DFT results

Calculations on VAu₄ (I4/m) with DFT (PBEsol) yield a net moment of 0.37 μB/atom. In the lab, VAu4 (I4/m) shows a saturation moment per atom of 0.2 μB (approximate, one of several experimental values).
With PW91, we obtain for Co₂AgAl (Fm3̄m) a net moment of 0.33 μB/atom.